PBEsol on HSE06 geometries run on GaN, interstitial Fe (Feᵢ), charge +3, spin 5/2, about C3v symmetry, nucleus: Ga with 4 N at 1.93 to 1.99 Å, 3.87 Å from the atom with the most spin, mean of 3 alike finished: e²qQ/h for ⁶⁹Ga = 11.6 MHz, site spin magnetisation (Voronoi-cell integration) = 0.002 electrons